Calculated properties

[DFT-PBE] WMoS2Se2 in P-6m2, neutral Mo vacancy (V_{Mo}), -1.5% biaxial strain in the (0001) plane of the ordered structure, 24-atom supercell, referenced to the pure elements (remark: doubtful: it includes the strain energy of another functional's geometry): defect formation energy = 4.56 eV
[PBE+D3(BJ)] Fe2AsCl in P4mm, free-standing 2D crystal, 2 ML (remark: doubtful): work function = 5.18 eV
[DFT-PBEsol] CdZnSe2 in P3m1, (11-20) surface, 6.3 Å film: electron affinity = 4.07 eV
[PET-MAD-S 1.6 (machine-learned potential)] Cd2Zn2S3Te in P3m1: bulk modulus = 57 GPa